First-principles data

| crystal | system | method | remark | result |
|---|---|---|---|---|
| Mn substituting for Mo at the coincidence interface of tetragonal MoSi2(110) with Ta-terminated WC-type TaN(0001) | most stable site, one solute atom per 0.71 nm², matched at 4:9 surface cells, rotated by 0.1°, TaN strained by 2.8% and 2.5% | DFT-r2SCAN | an idealized interface, with no sites tried inside the TaN | shortest Mn-Si distance from the solute 2.37 Å; shortest Mn-Ta distance from the solute 2.57 Å; shortest Mn-Mo distance from the solute 3.02 Å; Q_Bader(Mn solute) -0.01 e; Hirshfeld-projected local moment on the Mn impurity atom 1.82 Bohr magnetons; Voronoi volume of the Mn solute 12.9 Å³ |
| Mn substitution for Ni at the Σ11 (113)[1-10] symmetric tilt GB in fluorite NiSi2 | energetically preferred site, 0.72 nm² of boundary area per solute atom | DFT-r2SCAN | - | shortest Mn-Si distance from the solute 2.36 Å; Q_Bader(Mn solute) -0.12 e; Hirshfeld-projected local moment on the Mn impurity atom 0.89 Bohr magnetons; Voronoi volume of the Mn solute 12.2 Å³ |